Computed values

We ran PBE0 on BeSi4O9 (Ccc2) and found that its calculated band gap is 8.29 eV.
We ran r2SCANh on Mg2HgAs2 (#73) and found that its calculated band gap is 0.77 eV.